[BEEF-vdW on rescaled rev-vdW-DF2 geometries] substitutional Ru at the Sc site 0.2 Å below the Al/Sc-terminated Al3Sc(111) surface (remark: the same calculation in rev-vdW-DF2 missed its lab check on pure metals): substitution energy (Ru taken from solid Ru, Sc returned to solid Sc) = 0.31 eV, segregation energy (from the like site 4.9 Å deep, negative if this site is favored) = -1.11 eV
[RPBE on rescaled rev-vdW-DF2 geometries] Si-terminated NbSi2(10-12) with one Nb atom 3.3 Å below the surface replaced by Zn (remark: the same calculation in rev-vdW-DF2 missed its lab check on pure metals): substitution energy (Zn taken from solid Zn, Nb returned to solid Nb) = 3.11 eV, segregation energy (from the like site 4.1 Å deep, negative if this site is favored) = -0.46 eV
[RPBE on rescaled rev-vdW-DF2 geometries] one H atom replacing one Si atom 3.1 Å under the Si-terminated (111) face of TiSi2 in the C54 structure, axes a < b < c, H sits at the side of the vacancy, whose formation is included (remark: the same calculation in rev-vdW-DF2 missed its lab check on pure metals; the clean surface is partly reconstructed): substitution energy (H taken from gaseous ½ H2, Si returned to solid Si) = 1.55 eV, segregation energy (from the like site 4.4 Å deep, negative if this site is favored) = -0.37 eV
[rev-vdW-DF2] Si substituting for one Cu atom in the first layer of the Cu(110) surface (remark: this method missed its lab check on pure metals): substitution energy (Si taken from solid Si, Cu returned to solid Cu) = -0.53 eV, segregation energy (from the like site 3.7 Å deep, negative if this site is favored) = -0.33 eV
[r2SCAN+rVV10 on rescaled rev-vdW-DF2 geometries] Al-terminated Al3Ta(110) surface with one Al atom at 5.3 Å depth replaced by As (remark: the same calculation in rev-vdW-DF2 missed its lab check on pure metals): substitution energy (As taken from gaseous AsH3 minus 3/2 H2, Al returned to solid Al) = 0.36 eV
[rev-vdW-DF2] substitutional Zn at the Ni site 0.2 Å below the Al/Ni-terminated NiAl(110) surface (remark: this method missed its lab check on pure metals): substitution energy (Zn taken from solid Zn, Ni returned to ferromagnetic solid Ni) = 0.42 eV, segregation energy (from the like site 4.2 Å deep, negative if this site is favored) = -1.11 eV
[RPBE on rescaled rev-vdW-DF2 geometries] Mo in place of one Si atom 2.5 Å below the Si-terminated tetragonal WSi2(112) surface (remark: the same calculation in rev-vdW-DF2 missed its lab check on pure metals): substitution energy (Mo taken from solid Mo, Si returned to solid Si) = 1.74 eV, segregation energy (from the like site 4.4 Å deep, negative if this site is favored) = -0.26 eV
[BEEF-vdW on rescaled rev-vdW-DF2 geometries] Ga in place of one Si atom 0.4 Å below the Si-terminated TaSi2(10-12) surface (remark: the same calculation in rev-vdW-DF2 missed its lab check on pure metals): substitution energy (Ga taken from gaseous GaH3 minus 3/2 H2, Si returned to solid Si) = -1.30 eV, segregation energy (from the like site 4.2 Å deep, negative if this site is favored) = -0.55 eV